Calculated properties

Formula & System & Functional & Remark & Quadrupole coupling C_Q of ⁷¹Ga [MHz] & Field-gradient asymmetry η \\
\hline
non-crystalline InGaZnO$_4$ & Ga atom (bonded to 4 O at 1.82 to 1.91 Å), undefected host, quenched structure no. 2 & r2SCAN & such values missed their lab check; a learned potential made the glass; the sign means little, as η is near 1 & 8.6 & 0.92 \\